Computed values

A free-standing 2D crystal of ReSSe was studied in DFT (PBEsol), where its D(E) averaged from about 0.2 eV below to about 0.2 eV above EF equals 0.534 states/eV per atom.
Within r2SCAN+D3(BJ)-ATM, δ-GaSe in P63mc (-2.4% biaxial strain in the (0001) plane) is found to have a strain energy Es of 11.75 meV per atom and a direction-averaged in-plane stress σip (positive for tension) of -3.303 GPa.
Within WC, niggliite (PtSn) is found to have an electronic density of states at the Fermi level N(EF) of 0.391 states/eV per atom and a mean magnitude of the group velocity on the Fermi surface of 9.338 10⁵ m/s.
GaInS2 in P3m1, no. 156 was studied in PBE+D3(BJ), where its electron effective mass equals 0.16 m0.